Computed values

r2SCAN+rVV10, Reuss's bound at 300 K run on Nb₃Te₂ (space group I4/mmm) finished: BR (300 K, r2SCAN) = 46.2 GPa
DD-r2SCANH with spin-orbit coupling run on SrZn₂BeO₄ (space group I-42m) finished: calculated band gap = 4.70 eV